{"formula": "Sn6SiO8", "sg": "#119", "case": "Te_{Sn} defect, site fraction 1/12", "xc": "ωB97X", "calculated widest gap near the Fermi level [eV]": 6.334, "calculated gap between filled and empty levels [eV]": 6.334}
{"formula": "β-gallium sesquioxide", "xc": "r2SCAN", "calculated widest gap near the Fermi level [eV]": 3.024, "calculated gap between filled and empty levels [eV]": 3.024, "experiment": "band gap = 4.9 eV (monoclinic)"}
{"formula": "ordered Ga0.875Al0.125P", "sg": "#6", "case": "V_{Ga} (q = 0) defect (site 1 of 5), 32-atom supercell", "xc": "HSE06", "calculated widest gap near the Fermi level [eV]": 1.392, "net spin moment of the cell [μB]": 3, "largest spin moment on one atom [μB]": 0.305}
{"formula": "KLi6BiO6", "sg": "#166", "xc": "HSE06", "remark": "doubtful", "calculated widest gap near the Fermi level [eV]": 3.203}